## SiC3O8 [C2]
LDA results
calculated smallest direct gap: 6.739 eV

## orthorhombic HgO
PBE+D3(BJ) results
electron effective mass: 1.17 m₀